Simulation summary

Crystal; Space group; Case; Theory; Long-time local moment from DMFT [μ_B]; DMFT local moment μ_loc (instantaneous) [μ_B]
orthorhombic KFe2Se3; Cmcm, orthorhombic; double counting: fixed, kelvin: 600; PBEsol+DMFT at 600 K with a fixed double counting, paramagnetic; 2.30; 2.71
cubic iron ditelluride; Pa-3, cubic; double counting: fixed, bands: r2scan, kelvin: 600; r²SCAN+DMFT at 600 K with a fixed double counting, paramagnetic; 0.00; 1.31